First-principles data

At the RPBE level, HfO2 (P21/c) (baddeleyite structure, axes a < b < c, β = 100°, in tension along [101], other stresses relaxed) (remark: not checked against measurements) shows an engineering tensile strain at the peak stress of 4.4 %.

At the r²SCAN+rVV10 level, a full inhibitor layer of butanal (bound by butanal → C4H7O* + ½ H2) on clean Mo(110) (1.54 nm² surface unit cell, packing density 5.9 molecules/nm²) shows a work function of 3.08 eV.

At the ωB97M-V//ωB97X-D3(BJ) level, the gas-phase dissociative electron attachment e⁻ + Ir(thd)(CO) → Ir(CO) + thd⁻ (thd: 2,2,6,6-tetramethyl-3,5-heptanedionato) (remark: not checked against measurements) shows a thermochemical threshold energy at 0 K of 0.82 eV.

At the ωB97X-D3(BJ) level, gaseous AsI2⁺ (singlet, cation of: arsenic diiodide) shows a Hirshfeld charge on the As atom of 0.46 e and a Hirshfeld charge on each I atom of 0.27 e.

At the r²SCAN+rVV10 level, the reaction Si-H* + HfCl4 → Si-HfCl3* + HCl on hydrogen-terminated 4H-SiC(0001) surface with one H bonded to each topmost Si (A = 0.98 nm² per cell) (remark: not checked against measurements; on the hexagonally stacked one of this polytype's two terraces) shows a reaction energy (from the separated reactants to the adsorbed products) of 2.02 eV, a reaction energy (from the separated reactants to the separated products) of 2.22 eV and a desorption energy of the gaseous product of 0.20 eV.

According to B2GP-PLYP-D3(BJ)//ωB97X-D3(BJ), dissociative electron attachment to gas-phase InH₂(NH₃) giving InH(NH₃)⁻ (a weakly bound complex of fragments) + H (remark: not checked against measurements) has a thermochemical threshold energy at 0 K of 1.49 eV.

At the rev-vdW-DF2 level, vanadium on W's site in free-standing monolayer WSSe (Janus 2H) (remark: not checked against measurements) shows a formation energy when neutral (from bcc V and bcc W) of -0.06 eV.

According to PBE0-D3(BJ) on r²SCAN+rVV10 geometries, the reaction S-S + HF → S-F + H-S of one molecule with one S-S bond in vitreous GeS₂ (at one 2.05 Å bond picked as typical, with the attacked S bonded to 1 S and 1 Ge, and the leaving S to 2 S at an angle of 107° to the bond) (remark: not checked against measurements; a learned potential made the glass) has an energy of the molecule beside the bond before it reacts (relative to the free gas and the empty glass) of -0.29 eV.

According to r2SCAN, polar orthorhombic (Pca21) Hf0.5Zr0.5O2 with Ca on 3.12% of the cation sites and compensating vacancies on 1.56% of the O sites ((111) film at +2% biaxial strain, one quasi-random Zr16Hf15CaO63 cell, lowest unconstrained path found for polarization reversal in 32 formula units) (remark: not checked against measurements) has a switching barrier of 24.8 meV per formula unit.

At the rev-vdW-DF2 level, cyclo[CCCHCHCHCH]/C54-TiSi₂(111), Si-terminated shows a net Bader charge on the adsorbate of -1.44 e, a work function change on adsorption (one adsorbate per 1.36 nm²) of -0.43 eV and a highest harmonic wavenumber of the adsorbate of 3096 cm-1.

According to PBEsol, Hf₀.₅Zr₀.₅O₂ (polar orthorhombic, Pca2_1) co-doped with Al on 6.25% and Sc on 6.25% of cation sites, with charge-compensating vacancies on 3.12% of the O sublattice (0 GPa, one Hf₁₄Zr₁₄Al₂Sc₂O₆₂ quasirandom supercell, spatially uniform +P to −P switching, tetragonal pathway) (remark: the same calculation in r2SCAN+rVV10 missed its lab check; a more distorted form of the stress-free polar phase is lower; probably an upper bound; real films switch at far lower fields) has an intrinsic coercive field from the path's steepest slope (forward) of 14.0 MV/cm and an intrinsic coercive field from the path's steepest slope (backward) of 9.7 MV/cm.

At the a mean-field microkinetic model on r²SCAN+rVV10//rev-vdW-DF2 (worse than guessing on published processes) level, Rh thermal ALD on Rh(111) with RhF₆ as the precursor and NH₃ as the co-reactant (doses: 10 Pa for 2 s then 100 Pa for 10 s, with 5 s purges) (remark: this model missed its lab check; saturation is unsure, as dense layers rebuild the surface; the slab's lower magnetic state isn't used; no growth of Rh; that may be false, as this functional puts deposition too far uphill) shows a net Rh growth per cycle (100 °C) of 0.00 atoms/nm².

At the HSE06 level, Er replacing W in tungstenite (WS₂) (P6₃/mmc) shows a distance from the Er atom to its nearest neighbour, S (charge -1) of 2.55 Å, a displacement of the Er atom from the lattice site (charge -1) of 0.01 Å, a distance from the Er atom to its nearest neighbour, S (charge -2) of 2.55 Å, a displacement of the Er atom from the lattice site (charge -2) of 0.01 Å, a distance from the Er atom to its nearest neighbour, S (charge -3) of 2.55 Å and a displacement of the Er atom from the lattice site (charge -3) of 0.01 Å.

At the RPBE//r²SCAN+rVV10 level, the etch step (*Si)2(*SiH)SiF + HF(g) + NH3(g) → (*Si)2SiF2 + *SiH2 + NH3(g) (HF breaking the Si-Si dimer bond, with NH3 as the proton's relay) on Si(100)-(2×1) slab fully H-capped at the dimers, one H per dimer atom (surface area of 1.18 nm² per cell) (remark: not checked against measurements) shows a co-adsorption energy of both molecules before reaction (negative if bound) of -0.42 eV, a reaction energy (from the separated reactants to the separated products) of -0.97 eV, a reaction energy (from the separated reactants to the adsorbed products, before desorption) of -0.85 eV and a desorption energy of the gaseous product of -0.12 eV.

At the RPBE//rev-vdW-DF2 level, the platinum silicide Pt₆Si₅ (P2₁/m) shows a harmonic enthalpy of formation at 298 K of -0.664 eV/atom.

At the ωB97M-V//ωB97X-D3(BJ) level, the gas-phase dissociative electron attachment e⁻ + SnMeF3 → SnF3 + CH3⁻ (remark: not checked against measurements) shows a thermochemical threshold energy at 0 K of 3.00 eV.

According to ωB97M-V/SMD//B3LYP-D4 with no outer waters, aqueous [WO2F2(OH)2]²⁻ (distorted octahedral, singlet) has an intrinsic atomic orbital charge on W of 2.11 e, a mean intrinsic atomic orbital charge per F ligand of -0.71 e, a mean intrinsic atomic orbital charge per oxo ligand of -0.82 e, a mean intrinsic atomic orbital charge per hydroxide ligand of -0.52 e and an intrinsic atomic orbital charge on the most positive H of 0.387 e.

At the r²SCAN+rVV10 level, the etch step ClF3(g) → ClF2 (on 2 Ni) + F (on 1 Ni) (ClF3 breaking its Cl-F bond) on clean NiO(100) (surface area of 1.38 nm² per cell) (remark: not checked against measurements; no Hubbard U; no saddle was found) shows an activation barrier (from the start of the path) of 0.00 eV.

At the ωB97M-V//PBE0-D3(BJ) level, the gas-phase reaction Mo(EtCp)(CO)2(NO) + NH3 → Mo(NH2)(CO)2(NO) + EtCpH (remark: not checked against measurements) shows a reaction enthalpy at 298 K of 214.6 kJ/mol, a Gibbs energy of reaction at 298 K and 1 bar of 198 kJ/mol, a Gibbs energy of reaction at 500 K and 1 bar of 185 kJ/mol and a Gibbs energy of reaction at 700 K and 1 bar of 172 kJ/mol.

At the optB88-vdW on rev-vdW-DF2 geometries level, an ordered monolayer of the phosphonic acid C4H11O3P (R-PO(OH)2 → RPO3* + H2, R = butyl) on clean Cu(111) (4.55 molecules/nm², 1 per cell) (remark: not checked against measurements; noisy by about 0.05 eV) shows a work function of the uncoated surface of 5.08 eV.

According to HSE06, extra O atom at an interstitial site near the amorphous Al₂O₃/amorphous InGa₃Zn₂O₈ interface (on the a-Al₂O₃ side, 2.9 Å from interface 2, bonds to Al: 4 at charge +2, 3 at charge -2) (remark: one site in one model; this method missed its lab check) has an isotropic O-17 hyperfine coupling of the atom with the most spin (charge state -1) of -58.4 MHz.

At the harmonic transition-state theory on r²SCAN+rVV10//rev-vdW-DF2 level, the surface step AlBr* + H* → Al* + HBr* on the Al/Sc-terminated Al₃Sc(111) surface (remark: the same calculation in rev-vdW-DF2 missed its lab check on barriers; only an estimate, as no saddle converged) shows a log10 of the forward rate constant in s⁻¹ (200 °C, per site at unit coverages) of -6.6, a log10 of the forward rate constant in s⁻¹ (300 °C, per site at unit coverages) of -2.9 and a log10 of the forward rate constant in s⁻¹ (400 °C, per site at unit coverages) of -0.3.

According to rev-vdW-DF2, pseudomorphic cobalt on the bare (100) face of cubic-phase TaN (remark: the same calculation in r2SCAN+rVV10 missed its lab check on wetting; depends on the slab's thickness, as the crystal is unstable; a layer relaxed to another structure in this method; includes a change of the substrate itself; a soft, vacancy-free slab, unlike the real crystal; the slab's layers can slide, which moves energies by 0.2 eV) has an energy per atom to add monolayer 1 from the unstrained bulk metal (negative if it wets) of 0.84 eV, an energy per atom to add monolayer 2 from the unstrained bulk metal of -0.02 eV, a change in surface energy from the first monolayer, against the bulk metal of 1.41 J/m² and a binding energy per atom of the first monolayer against free atoms (positive if bound) of 4.33 eV.

According to r²SCAN ΔSCF, a vacancy of Sn next to interstitial H in rutile SnO2 (P42/mnm) (charge -3, atom: O with 1 H at 0.99 Å and 2 Sn at 2.05 to 2.09 Å, 1.0 Å from the defect) (remark: such values missed their lab check) has a core-level O 1s binding-energy shift (relative to the perfect crystal) of 0.17 eV, an initial-state part of the O 1s shift (relative to the perfect crystal) of -0.55 eV and a final-state (screening) part of the O 1s shift (relative to the perfect crystal) of 0.72 eV.